compound & space group & system & method & remark & result \\
\hline
SZr & P4/nmm, No. 129 & -2% [100] uniaxial strain & MACE-MPA-0 (machine-learned potential) & - & energy difference ΔE with respect to the unstrained lattice 3.090 meV/atom; uniaxial tensile stress (negative in compression) -2.728 GPa \\
wurtzstannite Cu2S4SnZn & - & under biaxial strain of +1.2% in the (010) plane & DFT-PBEsol & - & energy difference ΔE with respect to the unstrained lattice 2.156 meV/atom; average in-plane stress (σ_xx + σ_yy)/2 (tensile > 0) 1.582 GPa \\
MnS4Y2 & Fd-3m, No. 227 & +3% strain along the [001] axis, no transverse cell relaxation & PET-OMat-S (machine-learned potential) & - & energy difference ΔE with respect to the unstrained lattice 6.069 meV/atom; uniaxial tensile stress (negative in compression) 2.674 GPa \\
Pb3SSe2 & P-3m1 & -1.5% biaxial strain in the (0001) plane & DFT (LDA) & - & energy difference ΔE with respect to the unstrained lattice 3.305 meV/atom; average in-plane stress (σ_xx + σ_yy)/2 (tensile > 0) -1.365 GPa \\
Al3Co3Cu & R3m, No. 160 & +3% strain along the [0001] axis, no transverse cell relaxation & DFT-r2SCAN & doubtful & energy difference ΔE with respect to the unstrained lattice 8.241 meV/atom; uniaxial tensile stress (negative in compression) 6.867 GPa \\
CaGaIrO6Sr & Cm, No. 8 & +1% [001] uniaxial strain & SevenNet-l3i5 (machine-learned potential) & - & energy difference ΔE with respect to the unstrained lattice 0.702 meV/atom; uniaxial tensile stress (negative in compression) 1.873 GPa \\
Co9Ta2W & R3m, No. 160 & under biaxial strain of +1% in the (10-10) plane & EAM (force field) & - & energy difference ΔE with respect to the unstrained lattice 1.542 meV/atom; average in-plane stress (σ_xx + σ_yy)/2 (tensile > 0) 1.965 GPa \\
BO2SeY & Cmc21, No. 36 & +1.2% [010] uniaxial strain & DFT-PBEsol & - & energy difference ΔE with respect to the unstrained lattice 0.439 meV/atom; uniaxial tensile stress (negative in compression) 0.747 GPa \\